Computed values

| Formula | Symmetry | System | Method | Remark | Result |
|---|---|---|---|---|---|
| tetragonal Ru2Al3 | I4/mmm | anti-site disordering, Bragg–Williams order parameter 0.00, with 1 for perfect order and 0 for complete disorder, initialized ferromagnetically | PBEsol | the lattice partly rebuilt itself on relaxing; a cell changed shape, which a film might not allow; relaxed without spin | density of states at the Fermi level 0.54 states/(eV atom); excess energy per atom over the defect-free crystal 0.320 eV/atom |
| OsSi | Pm-3m | free-standing 0.42 nm thick (111) film, 5 atomic layers, both faces Si-terminated | RPBE on rescaled r²SCAN geometries | - | density of states at the Fermi level 0.823 states/(eV atom) |
| cubic Mo | Im-3m | Sn randomly substituted for Mo, defect-to-lattice-site ratio 12.0:100 | LDA on PBEsol geometries | - | density of states at the Fermi level 0.60 states/(eV atom) |
| cubic W | Im-3m | Sb randomly substituted for W, defect-to-lattice-site ratio 3.0:100 | LDA on PBEsol geometries | - | density of states at the Fermi level 0.45 states/(eV atom) |
| cubic Rh | Fm-3m | Zn randomly substituted for Rh, defect-to-lattice-site ratio 2.9:100 | LDA on PBEsol geometries | - | density of states at the Fermi level 1.2 states/(eV atom) |
| cubic Al3Sc | Pm-3m | Ge randomly substituted for Al, defect-to-lattice-site ratio 2.9:100, corresponding to 4% of the aluminum positions | r²SCAN on PBEsol geometries | - | density of states at the Fermi level 0.32 states/(eV atom) |
| tetragonal Al3Ti | I4/mmm | free-standing [110] NW (diameter 1.33 nm), tI8 D0₂₂ lattice, 48 atoms per period along the axis, as Al36Ti12 | r2SCAN | magnetic here, unlike the bulk, perhaps spuriously | density of states at the Fermi level 0.517 states/(eV atom) |
| orthorhombic NiSi | Pnma | Zn randomly substituted for Si, defect-to-lattice-site ratio 6.2:100, corresponding to 12% of the silicon positions | r²SCAN on PBEsol geometries | a cell changed shape, which a film might not allow | density of states at the Fermi level 0.24 states/(eV atom) |
| IrAl | Pm-3m | randomly placed interstitial N atoms, 6.1 per 100 lattice sites, begun on the site that a learned potential chose | LDA on PBEsol geometries | the interstitials may not be on their most stable site; many interstitials left their starting site | density of states at the Fermi level 0.18 states/(eV atom) |
| tetragonal Al3Hf | I4/mmm | freestanding 1.99-nm-thick (001)-oriented thin film, D022-ordered, 9-monolayer slab, Al termination at both surfaces | RPBE on rescaled r²SCAN geometries | - | density of states at the Fermi level 0.420 states/(eV atom) |
| cubic HfN | Fm-3m | F randomly substituted for N, defect-to-lattice-site ratio 2.9:100, corresponding to 6% of the nitrogen positions | LDA on PBEsol geometries | - | density of states at the Fermi level 0.31 states/(eV atom) |
| IrSi | Pnma | free-standing 1.26 nm thick (001) film, 16 atomic layers, both faces Si-terminated and cut 0.89 Å above the next Ir layer | PBEsol + non-self-consistent spin-orbit coupling on rescaled r²SCAN geometries | - | density of states at the Fermi level 0.478 states/(eV atom) |
| cubic RuAl | Pm-3m | Ti randomly substituted for Al, defect-to-lattice-site ratio 11.8:100, corresponding to 24% of the aluminum positions | PBEsol | - | density of states at the Fermi level 0.74 states/(eV atom) |
| hexagonal WC | P-6m2 | freestanding 1.28-nm-thick (0001)-oriented thin film, 9 atomic layers, W-terminated on both sides, ordered H adlayer of 6.8 atoms/nm² on the top surface | PBEsol + non-self-consistent spin-orbit coupling on rescaled r²SCAN geometries | - | DOS(EF) normalised by the number of atoms in the conductor 0.304 states/(eV atom) |
| TiSi2 | Fddd | free-standing 2.98 nm thick (001) film, with a the shortest axis and c the longest, 14 atomic layers, with 5.1 N atoms/nm² adsorbed in an ordered layer on the top face | r2SCAN | magnetic here, unlike the bulk, perhaps spuriously; functionals differ widely on its moments | DOS(EF) normalised by the number of atoms in the conductor 0.387 states/(eV atom) |
| Ta2N | P-3m1 | free-standing 1.78 nm thick (10-10) film, 20 atomic layers, both faces Ta-terminated and cut 0.89 Å above the next Ta layer | PBEsol on rescaled r²SCAN geometries | functionals differ widely on its moments | density of states at the Fermi level 0.573 states/(eV atom) |
| cubic Al | Fm-3m | S randomly substituted for Al, defect-to-lattice-site ratio 2.9:100 | r²SCAN on PBEsol geometries | many defects may have changed form on relaxing | density of states at the Fermi level 0.37 states/(eV atom) |
| cubic Ni3Al | Pm-3m | random vacancies on the Al sublattice, defect site fraction 5.8/100 overall, 23% on Al sites, spin-polarized with FM initial guess | LDA on PBEsol geometries | any ferromagnetism of this host is weak, and may not be real | density of states at the Fermi level 1.1 states/(eV atom) |
| tetragonal FeSi2 | P4/mmm | random vacancies on the Si sublattice, defect site fraction 6.2/100 overall, 9% on Si sites, spin-polarized with FM initial guess | LDA on PBEsol geometries | not fully relaxed | density of states at the Fermi level 0.36 states/(eV atom) |
| TaC | Fm-3m | free-standing 0.44 nm diameter [100] nanowire, 6 atoms per repeat, as Ta3C3 | r2SCAN | another spin state competes | density of states at the Fermi level 0.396 states/(eV atom) |
| cubic CoSi | P213 | freestanding 1.75-nm-thick (100)-oriented thin film, 32 atomic layers thick, Co/Si termination on both sides, each cut 0.87 Å above the adjacent Co/Si layer, ordered O adsorption on the top side at a coverage of 5.2 atoms/nm² | PBEsol on rescaled r²SCAN geometries | - | DOS(EF) normalised by the number of atoms in the conductor 0.498 states/(eV atom) |
| tetragonal NbP | I41md | freestanding 1.75-nm-thick (112)-oriented thin film, 16 atomic planes, top and bottom surfaces differ, upper one terminated by Nb | RPBE on rescaled r²SCAN geometries | functionals differ widely on its moments | density of states at the Fermi level 0.291 states/(eV atom) |
| cubic RhAl | Pm-3m | W randomly substituted for Rh, defect-to-lattice-site ratio 2.8:100, corresponding to 6% of the rhodium positions | LDA on PBEsol geometries | - | density of states at the Fermi level 0.23 states/(eV atom) |
| trigonal Pd2Al3 | P-3m1 | free-standing [0001] NW (diameter 0.82 nm), Al10Pd7 per period, 17 atoms in total | PBEsol + non-self-consistent spin-orbit coupling on rescaled r²SCAN geometries | - | density of states at the Fermi level 0.456 states/(eV atom) |
| hexagonal Co | P63/mmc | free-standing [0001] NW (diameter 1.34 nm), 54 atoms per period | PBEsol | a lower magnetic state may have been missed | density of states at the Fermi level 0.786 states/(eV atom) |
| hexagonal Re | P63/mmc | freestanding 2.9-nm-thick (0001)-oriented thin film, thickness of 13 atomic planes | PBEsol + non-self-consistent spin-orbit coupling on rescaled r²SCAN geometries | a lower magnetic state may have been missed | density of states at the Fermi level 0.670 states/(eV atom) |
| cubic TaN | Fm-3m | freestanding 1.76-nm-thick (100)-oriented thin film, thickness of 8 atomic planes | RPBE on rescaled r²SCAN geometries | - | density of states at the Fermi level 0.409 states/(eV atom) |
| hexagonal MoP | P-6m2 | freestanding 0.65-nm-thick (11-20)-oriented thin film, slab of 4 atomic layers, ordered F adlayer (5.6 atoms/nm²) on the top surface | RPBE on rescaled r²SCAN geometries | - | DOS(EF) normalised by the number of atoms in the conductor 0.670 states/(eV atom) |
| hexagonal Al3Ir | P63/mmc | free-standing [0001] NW (diameter 0.45 nm), Al6Ir2 per period, 8 atoms in total | PBEsol on rescaled r²SCAN geometries | partly reconstructed from the ideal cut; run without spin, though it may be magnetic | density of states at the Fermi level 0.916 states/(eV atom) |
| Ir | Fm-3m | randomly placed Sb atoms on Ir sites, 12.0 per 100 lattice sites | LDA on PBEsol geometries | - | density of states at the Fermi level 0.92 states/(eV atom) |
| tetragonal CuAl2 | I4/mcm | freestanding 0.75-nm-thick (101)-oriented thin film, 12 atomic layers thick, terminated on each side by Al 0.34 Å above the next Cu plane before relaxation, ordered top-side F adsorption at 4.3×10¹⁴ atoms/cm² | PBEsol on rescaled r²SCAN geometries | - | DOS(EF) normalised by the number of atoms in the conductor 0.484 states/(eV atom) |
| cubic Ta | Im-3m | Cu randomly substituted for Ta, defect-to-lattice-site ratio 12.0:100 | PBEsol | - | density of states at the Fermi level 1.0 states/(eV atom) |